First-principles data

We ran r²SCAN on Zn2SnGeN4 (space group I-4) and found that its lowest q = 0 optical phonon frequency ν_opt (minus sign if imaginary) is 155.3 cm-1, its directionally averaged lattice thermal conductivity κ_L at 300 K is 43.82 W/(m K), its lattice thermal conductivity κ_⊥ (normal to c) at 300 K is 42.50 W/(m K), its c-axis lattice thermal conductivity at 300 K is 46.47 W/(m K) and its average lattice thermal conductivity of the isotopically pure crystal at 300 K is 47.46 W/(m K).
When ZrAuZn4 (space group P6/mmm) (-0.8% biaxial strain in the (11-20) plane) is calculated with r²SCAN, the mean density of states in a window of roughly ±0.2 eV centred on E_F is 0.375 states/eV per atom, the strain energy is 1.433 meV per atom and the average in-plane stress (tensile positive) is -1.856 GPa.
When Sc₂N (space group P6₃mc, hexagonal) (+2.4% biaxial strain in the (11-20) plane) is calculated with GGA-PBEsol, the mean density of states in a window of roughly ±0.2 eV centred on E_F is 0.885 states/eV per atom, the strain energy is 12.43 meV per atom and the average in-plane stress (tensile positive) is 5.015 GPa.
When AgCuGa₂Te₂S₂ (space group C2, monoclinic) is calculated with r²SCAN, the density is 5.445 g/cm3, the average nearest-neighbor distance ⟨d_NN⟩ is 2.408 Å, the a is 13.06 Å, the unit-cell parameter b is 5.677 Å, the c is 5.700 Å and the angle between the a and c axes of the conventional cell is 114.5 °.
We ran rVV10 on NbWTe₄ (space group Cm, monoclinic) and found that its mean density of states in a window of roughly ±0.2 eV centred on E_F is 0.441 states/eV per atom, its G_Hill is 21.99 GPa, its Young's modulus E in the Hill approximation is 57.06 GPa and its Poisson's ratio ν_H in the Hill approximation is 0.297.
When Ti₂In (space group Cmcm, orthorhombic) is calculated with WC, the mean density of states in a window of roughly ±0.2 eV centred on E_F is 1.060 states/eV per atom.
We ran LDA on Ga2B4As3Bi3 (space group P3m1) (remark: doubtful: it includes the strain energy of another functional's geometry) and found that its formation energy per atom is 0.36 eV/atom.
We ran GGA-PBEsol on CsKSbF₆ (space group P3m1, trigonal) and found that its mean density of states in a window of roughly ±0.2 eV centred on E_F is 0.477 states/eV per atom, its G_Hill is 7.22 GPa, its Young's modulus E in the Hill approximation is 19.42 GPa, its elastic modulus C11 is 35.43 GPa, its elastic modulus C12 is 23.36 GPa and its elastic modulus C13 is 14.62 GPa.
We ran r²SCAN on lanthanum yttrium oxide (space group P2₁/m, monoclinic) and found that its lowest q = 0 optical phonon frequency ν_opt (minus sign if imaginary) is 92.47 cm-1.
When indium phosphide is calculated with HSE, the computed direct band gap is 1.368 eV. Experimentally, it has a band gap of 1.34 eV (zinc blende, 300 K).
When BeCd2O3 (space group Imm2) is calculated with r²SCAN, the effective mass of electrons is 0.21 m0.
We ran GGA-PBEsol on KRbLaSbSe4 (space group P2/m) (remark: without LO-TO splitting) and found that its highest phonon wavenumber at q = 0 (without LO–TO splitting) is 175 cm-1.
When ZnAl3 (space group Cmmm) is calculated with GGA-PBEsol, the Poisson's ratio ν_H in the Hill approximation is 0.329, the polycrystalline longitudinal sound velocity is 5.700 km s⁻¹, the transverse sound velocity v_t of the polycrystalline aggregate is 2.876 km s⁻¹ and the Debye characteristic temperature from elastic data is 383.0 K.
When Au₂In₂SnSb (space group P-4m2, tetragonal) is calculated with GGA-PBEsol, the formation energy per atom is -0.15 eV/atom.
We ran r²SCAN on Hf₂Nb₂CN₃ (space group Cmmm, orthorhombic) and found that its density is 10.86 g/cm3, its average nearest-neighbor distance ⟨d_NN⟩ is 2.199 Å, its a is 6.368 Å, its unit-cell parameter b is 9.008 Å, its c is 3.182 Å and its average Nb-site bond length (6 nearest neighbors) is 2.254 Å.
When MgB₂GeO₆ (space group R-3, rhombohedral) is calculated with r²SCAN, the a is 4.573 Å, the c is 14.40 Å, the density is 4.097 g/cm3, the average nearest-neighbor distance ⟨d_NN⟩ is 1.502 Å, the shortest bond length from B to its first coordination sphere is 1.376 Å and the distance from B to its farthest first-shell neighbor is 1.376 Å.